rVV10 gives ordered In$_{0.75}$Ga$_{0.25}$TeI [P1, no. 1] a mean separation ⟨d⟩ between gallium and its 4 closest neighbors of 2.707 Å.
r2SCAN gives AlGaS$_3$ [Cc, no. 9] a mean separation ⟨d⟩ between gallium and its 4 closest neighbors of 2.292 Å and a mean separation ⟨d⟩ between aluminum and its 4 closest neighbors of 2.268 Å.
r2SCAN predicts that ordered In$_{0.5}$Ga$_{0.5}$As [Cmmm, no. 65] has a mean separation ⟨d⟩ between gallium and its 4 closest neighbors of 2.476 Å.
PBEsol gives ordered In$_{0.5}$Al$_{0.25}$Ga$_{0.25}$Se [P1, no. 1] a mean separation ⟨d⟩ between gallium and its 4 closest neighbors of 2.430 Å.